With DFT (r2SCAN), we obtain for a neutral Kr interstitial in La3Se2S (P-3m1) (24-atom cell) a largest host-atom relaxation distance of 0.306 Å.
With DFT (r2SCAN), we obtain for PbAl2TiO6 (C2/c) a theoretical smallest direct gap of 3.865 eV.
With PET-OMAD-S (machine-learned potential), we obtain for Ta₂NbWC₄ (R3m) an incompressibility of 310 GPa.
With MACE-MPA-0 (machine-learned potential), we obtain for a (1 1 0) slab of Co₂PtNi₂Al₅ (P4/mmm) (8.0 Å thin film) a specific surface energy of 1.57 J m-2.
With DFT (r2SCAN), we obtain for a neutral W vacancy (site 1 of 2) in Ta3NbW2C3 (P3m1) (36-atom cell) an average DOS within approximately ±0.4 eV of the Fermi level of 0.333 states/eV per atom.
With DFT-PBEsol, we obtain for Ta₅NbIn₂ (I4/mmm) an average DOS within approximately ±0.4 eV of the Fermi level of 0.577 states/eV per atom, a Hill-averaged shear modulus GH of 78.30 GPa, an E_Hill of 203.1 GPa, a max. Γ phonon freq. (computed cell) of 227.9 1/cm, a mixing energy relative to Ta₃In and Nb₃In in the P4/mmm structure of 5.836 meV per atom and a polycrystalline Poisson's ratio ν (Hill average) of 0.297.
Calculations on a substitutional gallium impurity at the germanium site (GaGe) (site 1 of 3) in MnFe₆Ge₆ (P6/mmm) (16.7% Ga substitution) with DFT-PBEsol yield a unit-cell edge length a of 4.922 Å, a unit-cell parameter c of 7.943 Å, an average nearest-neighbor distance at the 6-coordinate dopant site of 2.446 Å and a ΔV_atom/V_atom of 0.392 %.
With DFT (r2SCAN), we obtain for the (010) surface of In2Ga2N3As (Cm) (6.8 Å film) a theoretical smallest direct gap of 0.815 eV.
With DFT (r2SCAN), we obtain for a neutral silicon-on-carbon antisite (SiC) in Ge₅Si₂C (Cm) (32 atoms/cell) an average nearest-neighbor outward relaxation at the defect site of 0.287 Å and a largest host-atom relaxation distance of 0.294 Å.
Calculations on a substitutional aluminum impurity at the gallium site (AlGa) in Ga₂SSe₂ (I4₁md) (1 out of 12) with hybrid DFT (HSE06) yield a theoretical widest gap in the density of states around EF of 2.860 eV and a theoretical highest occupied to lowest unoccupied eigenvalue gap of 2.860 eV.
With DFT-PBEsol, we obtain for the (110) surface of KSrBr3 (Cmcm) (12.6 Å film) a CBM depth below vacuum of 2.48 eV.
Calculations on a substitutional rhodium impurity at the indium site (RhIn) (site 2 of 2) in In₃Te₄ (R-3m) (1 out of 12) with rVV10 yield an average DOS within approximately ±0.4 eV of the Fermi level of 0.349 states/eV per atom.
With hybrid DFT (HSE06), we obtain for the neutral platinum vacancy (VPt) (site 2 of 2) in Y₄RuPt₃ (P4/mmm) (relative to the pure elements, supercell of 32 atoms) (remark: doubtful: it includes the strain energy of another functional's geometry) an E_form of 2.47 eV.
With DFT (r2SCAN), we obtain for AgZnCdGaTe₄ (Pm) a Hill-averaged shear modulus GH of 15.87 GPa, an E_Hill of 42.35 GPa, a max. Γ phonon freq. (computed cell) of 215.8 1/cm, a mixing energy relative to AgCd₂GaTe₄ and AgZn₂GaTe₄ in the Pm structure of -2.293 meV per atom, a polycrystalline Poisson's ratio ν (Hill average) of 0.335 and a polycrystalline P-wave velocity of 3.337 km/s.
Calculations on a (10-10) slab of CoSb₂O₆ (P-31m) (9.0 Å thin film) with DFT-PBEsol (remark: not the ground state) yield a net magnetization of 0.34 Bohr magnetons per atom.
With DFT (r2SCAN), we obtain for the neutral iridium vacancy (VIr) (12-fold site) in hexagonal Laves phase MgIr₂ (36 atoms/cell) an average nearest-neighbor outward relaxation at the defect site of -0.034 Å and a largest host-atom relaxation distance of 0.145 Å.